First-principles data

We ran GFN1-xTB (tight binding) on TaSi4C5 (Cm) and found that its mean atomic volume is 12 A^3/atom.
When rhombohedral Mg2PBr (No. 160) is calculated with PET-OMat-S+D3(BJ) (machine-learned potential), the mean atomic volume is 26 A^3/atom.